Calculated properties

* gas-phase ion-pair formation e⁻ + HfCl(OMe)2 → HfCl(OMe)⁺ + OCH3⁻ + e⁻: CCSD(T)//ωB97X-D3(BJ) (remark: not checked against measurements) reaction threshold energy from thermochemistry at 0 K 10.46 eV
* chlorine interstitial (Cl_i) in low-density amorphous InGaZnO4, density 5.53 g/cc, charge -1, as a chloride ion, with Cl bonded to Zn at 2.27 Å, Zn at 2.49 Å: r2SCAN (remark: a learned potential made the glass) maximum harmonic wavenumber ν̃_max of the defect atoms, host held fixed 258 cm⁻¹, Bader partial charge on that chlorine -0.66 e
* Ru_Pd defect 2.3 Å below the Pd(111) surface: BEEF-vdW on rescaled rev-vdW-DF2 geometries (remark: the same calculation in rev-vdW-DF2 missed its lab check on pure metals; magnetic, but relaxed without spin) Ru_Pd defect formation energy with chemical potentials from solid Ru and solid Pd 0.55 eV, E_segr from a like site at 4.5 Å depth to this site (negative if exothermic) -0.05 eV
* [Zn(C10H12N2O8)]²⁻(aq), octahedral, singlet, ligand bound by 2 amine N and 4 carboxyl O; ligand, in any protonation state: ethylenediaminetetraacetate: B3LYP-D4/C-PCM with 12 explicit outer waters average Zn–O(carboxyl) bond length 2.098 angstrom, average bond distance between Zn and the amine N of the ligand 2.221 angstrom, number of solute–outer water hydrogen bonds with the solute as donor 0.00, nHB accepted from outer-shell waters 10
* InGaZnO4 (R3m) containing 3.1×10²¹ cm⁻³ of Mg_Zn defects (25% of Zn sites), Ga and Zn on separate crystal planes, periodically arranged neutral dopants, cell fixed to the undoped r2SCAN one, spin-orbit interaction omitted: TASK on r2SCAN geometries (remark: not checked against measurements) host-band free-carrier count per dopant 0.00
* clean α-Al2O3(0001) surface, Si atom (in Cl3Si; bonded to 3 Cl, and to O of the surface) of reacted SiCl4 (split into Cl3Si (on Al and O) and Cl (on Al)), adsorbate coverage of 0.73 per nm²: r2SCAN ΔSCF on r2SCAN+rVV10 geometries (remark: not checked against measurements; other products may be lower) Si 2p3/2 CLS relative to Si coordinated to 4 Cl in an isolated SiCl4 molecule -1.29 eV, ΔBE_initial(Si 2p3/2) vs. Si bonded to 4 Cl in SiCl4(g) -0.43 eV, screening contribution to the Si 2p3/2 binding energy shift with respect to Si bound to 4 Cl atoms in gaseous SiCl4 -0.86 eV
* Sc-substituted AlN in the layered hexagonal phase, kept flat, with Sc at 25% cation-site occupancy, zero stress, one Al36Sc12N48 special quasirandom structure (SQS): PBEsol (remark: not checked against measurements) energy referenced to the wurtzite polymorph 74.8 meV per formula unit
* a-In–Ga–Zn–O with cation ratio In:Ga:Zn = 3:1:2, In atom (bonded to 5 O and 1 H; to 6 O without the defect; 2.06 Å from the defect) at an O vacancy holding one H (charge +1; as H on metal; the missing O was bonded to 2 In, 1 Ga and 1 Zn; nearest metals Zn at 2.0 Å, In at 2.1 Å, Ga at 2.3 Å, In at 2.5 Å and Zn at 3.2 Å): LAK on r2SCAN geometries (remark: such values missed their lab check, which had only other elements; a learned potential made the glass) ¹¹⁵In NQCC (C_Q) 293 MHz
* gas-phase dissociative ionization e⁻ + W(NtBu)2(NMe2) → W(NtBu)(NMe2)⁺ + NtBu + 2 e⁻: PBE0-D3(BJ)//ωB97X-D3(BJ) (remark: not checked against measurements; a ground state's spin is unsure) reaction threshold energy from thermochemistry at 0 K 11.81 eV
* Be–Mo pair (neutral atoms, isolated), most stable electronic state found, E = 0 for the dissociated atoms: scalar-relativistic ωB97M-V (remark: not checked against measurements) interaction energy at a separation of 0.1 Å 11418.0 eV, interaction energy at a separation of 0.125 Å 7864.6 eV, interaction energy at a separation of 0.15 Å 5683.7 eV, interaction energy at a separation of 0.2 Å 3319.5 eV, interaction energy at a separation of 0.25 Å 2157.6 eV, interaction energy at a separation of 0.3 Å 1472.0 eV
* Ir(111)/w-Al0.67Sc0.33N(0001)/Ir(111) capacitor in short circuit, 8 cation monolayers, chemically ordered with zigzag rows of the minor cation, single-domain state, abrupt contacts to fcc Ir strained onto the film: TASK on r2SCAN+rVV10 geometries (remark: not checked against measurements) Ez in the film (+z along the out-of-plane polarization) 2.6 MV/cm
* amorphous Ga2O3, O vacancy (charge +1; the missing O was bonded to 3 Ga; nearest metals Ga at 1.7 Å, Ga at 1.9 Å, Ga at 2.4 Å, Ga at 3.3 Å and Ga at 3.6 Å): LAK on r2SCAN geometries (remark: not checked against measurements; a learned potential made the glass; this form is never the stable one in HSE06) In, Ga and H hyperfine-induced ESR width (SD of the full spectrum about its centre) 58.6 mT, rms width of the whole ESR spectrum from In, Ga and H hyperfine coupling with the dominant nucleus omitted 38.7 mT, spin participation number divided by the number of atoms in the cell (N ≈ 180) 0.049
* wurtzite ZnO (11-20) slab model (space group P63mc, 10 cation layers, no substrate), F substituted for O at 2 F per O, 1 O replaced per 29 Å² on each face: one-shot HSE06 on r2SCAN+rVV10 orbitals and geometries (remark: this method missed its lab check; the k-mesh can miss a band edge) ionization energy from the bulk VBM averaged over both surfaces 7.61 eV
* gas-phase dissociative ionization e⁻ + Si(O)Me2 → SiMe2 + O⁺ + 2 e⁻: r2SCAN-D4//ωB97X-D3(BJ) (remark: not checked against measurements) reaction threshold energy from thermochemistry at 0 K 20.44 eV
* one Nb atom on free-standing graphene with a 21.8° tilt boundary of pentagons and heptagons: r2SCAN+rVV10 (remark: this method missed its lab check) E_ads at the most favorable site, referenced to the isolated atom, positive for binding 2.06 eV, transition-state energy relative to the isolated atom, for passage through the sheet 2.19 eV, energy of the Nb atom at its global minimum site, bulk Nb as reference 4.70 eV, transition-state energy for passing through the sheet, relative to bulk Nb 8.95 eV, energy of the lowest-energy site referenced to the adatom on the pristine sheet -0.81 eV, transition-state energy of through-layer migration, adatom on the pristine layer as reference 3.43 eV
* gaseous Ti(C5Me5), name: (pentamethylcyclopentadienyl)titanium: ωB97M-V//ωB97X-D3(BJ) (remark: the doublet is spin-contaminated, so the true gap may differ much; a ground state's spin is unsure) E_elec(S = 1/2) − E_elec(S = 3/2) 0.03 eV